Calculated properties

* Zn$_{3}$P$_{2}$ (space group Ia-3): DFT (r2SCAN) formation energy -0.25 eV atom⁻¹ [experiment: Zn3P2 (P42/nmc): formation enthalpy -159 kJ/mol, or -0.3296 eV/atom (298 K, relative to white phosphorus)]